DFT results

## orthorhombic MnFe2Ga intermetallic [Immm], (010) face, 8.0 Å thick film
DFT (PBEsol) results
work function Φ: 4.50 eV

## trigonal Cr2PdTe6 (chromium palladium telluride) [P-31m], nanosheet, 2 layers thick
hybrid DFT (HSE06) results
work function Φ: 5.36 eV

## hexagonal VRu3 intermetallic [P6_3/mmc], (0001) face, 6.3 Å thick film
hybrid DFT (HSE06) results
work function Φ: 4.54 eV

## Fe2Co intermetallic, (001)-oriented slab, approximately 12 Å thick, {110} in cubic notation, with ruthenium replacing the outermost iron
vdW-DF-C09 results
work function Φ: 5.40 eV